Simulation summary

With DFT-r2SCAN, we obtain for one extra Y atom in phosphosilicate glass whose P:Si atomic ratio is 1:8 (charge +1, mean over cells' lowest sites) (remark: the glass is a bond-switching model) a Bader charge of Y of 2.30 e and a total spin moment M_tot of 0.0 μ_B. With r2SCAN+rVV10 on rescaled rev-vdW-DF2 geometries, we obtain for migration of the O atom from a deeper site toward the Si-terminated (021) surface of ZrSi2 (axes c < a < b, 1.6 O atoms/nm², from its most stable site up to 2.58 Å deep to that on the surface) (remark: not checked against measurements; a lower route may have been missed) a zero-point-exclusive overall barrier height of 0.97 eV.